Computed values

We ran optB88-vdW//rev-vdW-DF2 on NH2NH(a) → NH2(a) + NH(a), HfN(100), Hf/N termination (remark: not checked against measurements; the program warned about an electronic state) and found that its reaction energy for separately adsorbed reactants and products is -1.54 eV. We ran optB88-vdW//r2SCAN+rVV10 on the reaction O-H* + MoCl5 → O-MoCl4* + HCl at a full inhibitor layer of trimethoxy(phenyl)silane (bound by SiPh(OMe)3 + H* → SiC8H11O2* + CH4O; 2.1 per nm²), less one molecule per cell, on amorphous SiO2 with 4.1 OH per nm² (1.45 nm² cell) (remark: not checked against measurements; one patch of a glass that a learned potential made; the reference layer relaxed to a lower form; the slab has a lower form) and found that its ΔE‡ relative to the separated reactants is -0.15 eV, its activation energy E_a referenced to the adsorbed state is 1.19 eV, its shift of the transition-state energy by the inhibitor, inhibited less uninhibited surface, each at its best site is 0.47 eV, its final-state energy with products adsorbed, relative to reactants at infinite separation is -0.99 eV and its overall energy change of reaction from isolated reactants to isolated products is -0.60 eV.